First-principles data

Q: What does DFT-r2SCAN give for CdHgSTe (space group P3m1) (+1.5% biaxial strain in the (11-20) plane, other dimensions held)?
A: The lowest optical phonon at the zone centre (negative if imaginary) is 27.88 cm⁻¹.